Computed values

Q: What does r²SCAN give for Sc4HfTiN6 (C2)?
A: The photon-energy span of the hyperbolic band is 0.00 eV, the C* is 23, the lightness in CIE L*a*b* colour space is 40, the CIELAB a* is 10, the b* color value (+ yellow, − blue) is -21 and the smallest eigenvalue of the plasma frequency tensor is 5.06 eV.

Q: What does r²SCAN give for rhodium ditelluride (R3̄m)?
A: The photon-energy span of the hyperbolic band is 0.00 eV, the C* is 3, the lightness in CIE L*a*b* colour space is 73, the CIELAB a* is -1, the b* color value (+ yellow, − blue) is -2 and the smallest eigenvalue of the plasma frequency tensor is 2.60 eV.

Task: estimate the r²SCAN result for InHgAu (R3̄m).
Answer: photon-energy span of the hyperbolic band 0.00 eV, C* 1, lightness in CIE L*a*b* colour space 92, CIELAB a* -1, b* color value (+ yellow, − blue) -1 and smallest eigenvalue of the plasma frequency tensor 7.10 eV

Q: What does r²SCAN give for Al₂PtAgO₄ (P2/m)?
A: The photon-energy span of the hyperbolic band is 0.52 eV, the C* is 8, the lightness in CIE L*a*b* colour space is 59, the CIELAB a* is 7, the b* color value (+ yellow, − blue) is 4 and the smallest eigenvalue of the plasma frequency tensor is 0.81 eV.

Task: estimate the r²SCAN result for YGeI (P-3m1).
Answer: photon-energy span of the hyperbolic band 0.37 eV, C* 14, lightness in CIE L*a*b* colour space 68, CIELAB a* 1, b* color value (+ yellow, − blue) 14 and smallest eigenvalue of the plasma frequency tensor 0.39 eV

Q: What does r²SCAN give for Ti₉Ge₂N₈ (P3̄m1)?
A: The photon-energy span of the hyperbolic band is 0.00 eV, the C* is 14, the lightness in CIE L*a*b* colour space is 79, the CIELAB a* is 1, the b* color value (+ yellow, − blue) is 14 and the smallest eigenvalue of the plasma frequency tensor is 2.38 eV.

Task: estimate the r²SCAN result for Be₂MoC₂ (P3̄m1).
Answer: photon-energy span of the hyperbolic band 0.00 eV, C* 12, lightness in CIE L*a*b* colour space 74, CIELAB a* 2, b* color value (+ yellow, − blue) 12 and smallest eigenvalue of the plasma frequency tensor 2.72 eV

Task: estimate the r²SCAN result for pentacopper silicide (P6̄2m).
Answer: photon-energy span of the hyperbolic band 0.00 eV, C* 16, lightness in CIE L*a*b* colour space 84, CIELAB a* -1, b* color value (+ yellow, − blue) 16 and smallest eigenvalue of the plasma frequency tensor 6.76 eV